{"formula": "cubic cesium hexaiodostannate(IV)", "sg": "Fm-3m", "case": "Ge(Sn) center, 1/4 substitution", "xc": "PBE", "lattice constant a [Å]": 12.00, "mean distance from the doped site to its 6 nearest neighbours [Å]": 2.793, "change in volume per atom [%]": -1.151}
{"formula": "rhombohedral SSb2SeTe", "sg": "R3m", "case": "isolated sheet, 3-layer", "xc": "PBE+D3(BJ)", "cleavage energy [J/m2]": 0.43}
{"formula": "rhombohedral BrIPb", "sg": "R3m", "case": "isolated sheet, 1 monolayer", "xc": "r2SCAN+rVV10", "remark": "doubtful", "electron affinity [eV]": 3.69}
{"formula": "HfMoCN", "sg": "P3m1", "xc": "PBEsol", "lattice constant a [Å]": 2.970, "lattice constant c [Å]": 5.726, "density [g/cm³]": 11.41, "mean distance to the nearest neighbour [Å]": 2.198, "mean distance from Mo to its 6 nearest neighbours [Å]": 2.171}